DFT results

Crystal & Symmetry & Case & Functional & Remark & Defect formation enthalpy ΔH_f [eV] \\
\hline
MnNi6Zn & P4/mmm, tetragonal & neutral Ni vacancy defect (site 2 of 2), 32-site supercell, all Δμ = 0 relative to the elemental phases & MACE-MPA-0 (machine-learned potential) & - & 1.45 \\
spinel cadmium indium oxide & - & neutral interstitial Na, 28-site supercell, all Δμ = 0 relative to the elemental phases & HSE & doubtful: it includes the strain energy of another functional's geometry & 1.03 \\
AuCu7Sn8 & P-3m1, trigonal & neutral Cu vacancy defect (site 2 of 4), 48-site supercell, all Δμ = 0 relative to the elemental phases & optB88-vdW & doubtful: it includes the strain energy of another functional's geometry & 0.07 \\
B2In3Rh6Sn2 & P-62m, hexagonal & neutral In-on-Sn antisite defect, 26-site supercell, all Δμ = 0 relative to the elemental phases & GGA-PBEsol & - & 0.45 \\